AMSET without the carriers' screening of phonons (r2SCAN's bands fitted to HSE06's, with spin-orbit coupling) run on Ba4In2Te2Se5 (space group #127) finished: relative contribution of polar optical phonons to hole scattering in the pure crystal at 900 K = 98 %, p-type power factor anisotropy at 900 K (AMSET, best-axis peak over worst-axis value at the same doping) = 3.6, maximum p-type power factor along the best axis at 900 K from AMSET = 3.1 μW/(cm K²), electrical conductivity σ computed with AMSET for 10¹⁹ cm⁻³ hole doping at 900 K = 2 S/cm, AMSET-calculated mobility at 900 K for a hole concentration of 10¹⁹ cm⁻³ = 1 cm2/V·s